{"compound": "In3Te", "space_group": "R-3m, No. 166", "system": "spin-orbit: if heavy", "method": "Ziman's formula (on r2SCAN's electron-phonon coupling, with PBEsol's spin-orbit correction)", "relative increase in electron-phonon resistivity with temperature at 300 K in r²SCAN (spin-orbit correction included, if any) [% per K]": 0.339}
{"compound": "trisodium hexafluorochromate (Na3CrF6)", "space_group": "R-3, No. 148", "method": "hybrid DFT (HSE06)", "theoretical min. direct gap [eV]": 6.05, "ρ [g/cm³]": 2.90, "E_compound − E_competing phases [meV atom⁻¹]": -41}
{"compound": "In2GeSe4", "space_group": "P63mc", "method": "r2SCAN+rVV10", "E_f [eV per atom]": -0.5}
{"compound": "columbium carbide (NbC)", "space_group": "P63/mmc, No. 194", "system": "(10-12) surface", "method": "DFT (r2SCAN)", "workfunction [eV]": 3.5, "experiment": "NbC (Fm-3m): work function = 3.8 eV"}